ReCrNa2O6 (space group P2_1/c, no. 14) / r2SCAN+U / maximum magnetic moment on an individual atom 2.25 μ_B / saturation magnetic polarisation J_s 0.00 T / energy advantage of parallel spin alignment over the best alternative arrangement -69 meV per magnetic atom